First-principles data

With RPBE, we obtain for orthorhombic MgNi4Zn5Ge2 (Imma) (remark: −0.14 eV on another face) a ΔE_O (RPBE) of -0.40 eV.